Calculated properties

r2SCAN with the coupling to phonons gives magnesium titanium nitride (MgTi$_4$N$_5$) (Immm) a Sommerfeld constant from r2SCAN with any spin-orbit coupling correction included of 11.91 mJ/(mol K²).